DFT results

When AcMnN2 (Pmmn) is calculated with r²SCAN, the mass of N2 liberated in step 1 per unit mass of starting material is 4.5 %.